The (10-10) face of hexagonal Sc₂PdGa₃ [P6₃/mmc] (d_slab = 9.1 Å) was studied in HSE06 (remark: doubtful: it includes the strain energy of another functional's geometry), where its E_surf equals 1.17 J/m^2.
Within Stillinger-Weber (force field), trigonal HgZn₂S₂Se [P3m1] is found to have an elastic tensor component C44 of 29.54 GPa, a Poisson's ratio (Hill) of 0.325, a longitudinal sound velocity vl (polycrystalline) of 4.510 km/s, a transverse acoustic velocity vT in polycrystalline form of 2.298 km/s and a Debye temperature from elastic constants of 270.9 K.